formula, symmetry, case, theory, remark, calculated electronic band gap [eV], experiment
monoclinic ordered In₀.₅Ga₀.₅Te₀.₂₅Se₀.₂₅S₀.₅, Cm, -, revPBE0+SOC, -, 2.11, -
tetragonal Pb₃ZnSe₄, I4̄2m, using the Hg₃ZnSe₄ cell parameters, MS-B86bl, -, 0.17, -
Mg2Y, Fd-3m, -, PBEsol+SOC, -, 0.00, -
monoclinic Li₂PbGeS₃Se, Cm, -, HISS, -, 3.06, -
BaRhAu2, R-3m, -, HSE, -, 0.00, -
GeSi5C2, Pmm2, -, LAK, -, 0.25, -
rhombohedral CdAl₄P₄Te, R3m, +2% [112̄0] uniaxial strain, revTPSS, doubtful: the gap is so narrow that the bands may be crossed or inverted, 0.12, -
rhombohedral ordered Mg₀.₅Zn₀.₅S, R3m, -1.5% equibiaxial strain in (0001), r²SCAN, -, 3.11, -
Ga2Se3, Imm2, on the lattice of Ga2S3, TASK, -, 1.93, unstrained Ga2Se3 (phase not stated): band gap = 2.0 eV
monoclinic ordered Y₂Al₀.₅Ga₀.₅N₃, C2/m, -, GGA-PBEsol, -, 0.76, -
rhombohedral KPtF₆, R3̄, -, HSE12, -, 0.00, -
monoclinic Ca₃SnPb₂Se₆, C2/m, -, LDA, -, 0.27, -
monoclinic ordered Mg₀.₆Zn₀.₄S₀.₄Se₀.₂Te₀.₄, Cm, -, DD-RSH-CAM+SOC, -, 2.77, -
trigonal In₃Ga₂AlP₆, P3m1, -, HSE, -, 1.43, -
tetragonal LiMgTlF₄, I4mm, -, mBEEF, -, 4.12, -
Cd3Zn3S2Te4, Cm, +1% biaxial strain in the (001) plane, GGA-PBEsol, doubtful: the gap is so narrow that the bands may be crossed or inverted, 0.14, -